3C-SiC in F4̄3m, (C_Si–Hᵢ) defect complex, 3C polytype, charge 0, C3v symmetry, local vibrational mode: the highest of 5, mainly a stretch of C-H / DFT (r2SCAN) (remark: rough, as the stretch pulls hard on its neighbours) / harmonic wavenumber ν̃ 2857 cm-1 / ω_harm (defect H → D) 2094 cm-1 / ω_harm (one ¹²C → ¹³C, 1.10 Å from defect H) 2849 cm-1
decomposition of surface-bound CH₃CH(CH₃)OH to surface-bound CH₃CH(CH₃)O and H on Rh(111) with 6.0 coadsorbed Cl atoms per nm², surface cell area 1.01 nm² / harmonic transition-state theory on RPBE//rev-vdW-DF2 (remark: may be too fast, as any rise to the separated fragments isn't counted; the reactant is unbound in this method, so this means little) / log10 of the forward rate coefficient in s⁻¹ at 200 °C 0.8 / log10 of the forward rate coefficient in s⁻¹ at 300 °C 2.9 / log10 of the forward rate coefficient in s⁻¹ at 400 °C 4.3
gallium vacancy near the interface of HfO₂ with the (0001) surface of GaN, interface 1: Ga-polar GaN(0001) against HfO₂, site 6.1 Å into GaN with 4 N neighbours / hybrid DFT (HSE06) (remark: one site in one model; not converged with the cell's size; this method missed its lab check; includes rebonding) / ΔQ (-1/-3) 11.7 amu^½ Å
reaction Ti(CH3NCH2)(N(CH3)2)3* → Ti(N(CH3)2)3* + CH3NCH2* on Si/Ti-terminated C54-TiSi2(131) (axes a < b < c) / r2SCAN+rVV10//rev-vdW-DF2 (remark: this method puts whole depositions too far uphill) / reaction energy at infinite separation of the adsorbed species -1.33 eV
RuAl in Pm3̄m, Ir impurity, element-rich limits at μi = μi(pure element) or where a vacancy formation energy reaches zero, other compounds neglected / PBEsol on r2SCAN geometries (remark: the same calculation in r2SCAN missed its lab check) / equilibrium activation energy Q for diffusion via Ru vacancies in the Ru-rich limit, measured from its lowest-energy site 4.45 eV / activation energy for Ru-vacancy-mediated diffusion at equilibrium under Al-rich conditions, referenced to the most stable site 3.20 eV
wurtzite GaN in P63mc, As on N's site next to Ca on Ga's site, charge 0, spin 1/2, about C3v symmetry, nucleus: N with 3 Ga at 1.88 to 1.91 Å and 1 Ca at 2.19 Å, 3.52 Å from the atom with the most spin, mean of 3 alike / PBEsol on HSE06 geometries / isotropic part of the nitrogen-14 hyperfine tensor 1.17 MHz / nitrogen-14 anisotropic hyperfine parameter (A∥ − a)/2 1.59 MHz / ¹⁴N NQCC -2.81 MHz / atomic spin population (Voronoi partitioning) 0.031 electrons
amorphous In-Zn mixed oxide with a molar In-to-Zn ratio of 1:1, O atom (bonded to 2 In and 2 Zn; 2.60 Å from the defect) at interstitial H (charge -1; as H on metal; nearest metals In at 1.8 Å, In at 1.9 Å, Zn at 2.9 Å, Zn at 3.0 Å and Zn at 3.2 Å) / DFT (r2SCAN) (remark: not checked against measurements; a learned potential made the glass; usually not the lowest form at this charge; without the cell's charged background, about 0.2 eV higher per unit of positive charge; with the core hole its sign may differ) / initial-state contribution to the O 1s binding energy shift from the average over O atoms in the defect-free film -0.49 eV / initial-state ΔBE(O 1s) vs. the same atom without the defect -0.28 eV
glassy HfAl₂O₅, reaction Al-O + HCl → Al-Cl + H-O of one molecule with one Al-O bond, attack on Al bonded to 4 O, cleaving one typical 1.68 Å bond to O that bridges 2 Al at 139° / PBE0-D3(BJ) on r2SCAN+rVV10 geometries (remark: a learned potential made the glass; the molecule falls apart with no barrier; the attacked bond doesn't fully break) / calculated Γ-point electronic gap of the cell in the reaction's final state 6.22 eV
monoclinic ZrO2 in P21/c, Ga on Zr's site next to a vacancy of O, in its lowest form at each charge / DFT (r2SCAN) (remark: the supercell may bias an open shell's anisotropy; not checked against measurements) / algebraically smallest eigenvalue of Pij, the elastic dipole tensor, in the +2 charge state with EF at the valence-band edge (positive if the crystal expands) -9.6 eV / elastic dipole P_mid (intermediate eigenvalue, positive for outward expansion of the crystal), charge +2, EF = VBM -5.0 eV / P1 in the +2 charge state for EF = Ev (elastic dipole principal values ordered P1 ≥ P2 ≥ P3, positive for dilatation of the crystal) 0.9 eV
hydroxylated α-Al₂O₃(0001) with a bridging OH density of 15.3 nm⁻², band of the antisymmetric Al-O stretch of OH bonded to three Al (mixed with the skeletal bend at Al bonded to six O; one mode per cell) at the reacting site after the step O-SiMe3* + AlMe3 → O-AlMe2* + SiMe4 (earlier: SiMe3(NMe2) binds at O-H and loses NMe2 as HNMe2), cell area 1.4 nm² / r2SCAN+rVV10 (remark: the product may have lower forms) / d_avg of the bonds involved in the stretching mode 1.886 Å / bond-projected interatomic force constant in Cartesian coordinates 5.9 eV/Å²
beta-Ga₂O₃, (Zr_Ga–Hᵢ) defect complex, charge 0, on the Ga site with 6 O at 1.94 to 2.07 Å, atom: Zr with 1 H at 2.03 Å and 6 O at 2.05 to 2.29 Å, part of the defect / r2SCAN ΔSCF (remark: such values missed their lab check, which had only other elements) / ΔEB(Zr 3d) relative to Zr_Ga (q = +1) -0.84 eV / initial-state Zr 3d binding-energy shift with respect to the Zr_Ga defect with charge +1 -0.60 eV / core-hole screening contribution to the Zr 3d binding-energy shift with respect to substitutional Zr_Ga with charge +1 -0.24 eV
transgranular (lattice) diffusion of Co in fcc Ir / DFT (PBEsol) (remark: the same calculation in r2SCAN missed its lab check) / diffusion barrier of the Co_IrV_Ir pair 2.45 eV